Compound & Space group & System & Functional & Remark & Result \\
\hline
Y7RuO12 & P1 & middle pair & PBEsol & doubtful: the cells may differ in a second way, such as a distortion that only some of them made, so their differences needn't come from the stated change & pairwise interaction energy ΔE$_{int}$ (positive = repulsive) 0.172 eV \\
MgSc$_2$GeO$_6$ & #146 & substitutional zirconium impurity at the scandium site (Zr$_{Sc}$) (site 1 of 2), 1-in-14 replacement & GW (G0W0 from r2SCAN) & - & calculated max. energy gap near E$_F$ 5.140 eV \\
Nb2Mo3 & P4/mmm & - & PBEsol & without LO-TO splitting & ω$_{max}$(Γ) 263 cm⁻¹ \\
HfZrIrW3 & R3m & - & r²SCAN & - & ρ$_{calc}$ 15.72 g/cc; mean nearest-neighbour (NN) spacing 2.792 angstrom; a 5.257 angstrom; c 13.42 angstrom; mean bond length at the W site for 6-fold coordination 2.653 angstrom; mean bond length at the Ir site for 6-fold coordination 2.703 angstrom \\
Hf$_3$Zr$_7$Ga$_3$Sb$_3$ & #189 & neutral hafnium-on-zirconium antisite defect (Hf$_{Zr}$) (15-fold site), supercell size: 32 atoms & r²SCAN & - & mean radial shift ⟨Δr⟩ of the defect's first neighbours (negative if inward) -0.006 angstrom; largest host-atom relaxation distance 0.014 angstrom \\
Au$_5$Cu$_3$ & #65 & substitutional cadmium impurity at the gold site (Cd$_{Au}$) (site 1 of 3), 1-in-20 replacement & r²SCAN & doubtful: the k-mesh, or the interpolation on it, may be too coarse & a 7.669 angstrom; b-axis lattice constant 8.104 angstrom; c 3.972 angstrom \\
TaW$_2$ & #139 & - & LDA & - & mean density of states in a window of roughly ±0.4 eV centred on E$_F$ 0.420 states/eV per atom \\
Fe$_4$Co$_8$In$_3$Ga & #221 & - & LDA & - & mean density of states in a window of roughly ±0.4 eV centred on E$_F$ 0.839 states/eV per atom; spin polarization P close to the Fermi level -42.76 %; maximum site-projected spin moment 2.814 μB \\